DD-RSH-CAM gives Ni on Al's site in Al8SbAs7 (space group F-43m) (an ordered alloy, on the 16e site with 3 As + 1 Sb neighbours at a mean 2.49 Å) a distance from the Ni atom to its nearest neighbour, As (charge 0) of 2.45 Å, a displacement of the Ni atom from the lattice site (charge 0) of 0.18 Å, a distance from the Ni atom to its nearest neighbour, As (charge -1) of 2.47 Å and a displacement of the Ni atom from the lattice site (charge -1) of 0.13 Å. DD-RSH-CAM gives nickel at the indium position (Ni_In) in cubic ordered In0.25Al0.75As (space group P-43m) (alloy with an ordered atomic arrangement) a distance from the Ni atom to its nearest neighbour, As (charge 0) of 2.48 Å, a displacement of the Ni atom from the lattice site (charge 0) of 0.04 Å, a distance from the Ni atom to its nearest neighbour, As (charge -1) of 2.46 Å and a displacement of the Ni atom from the lattice site (charge -1) of 0.11 Å.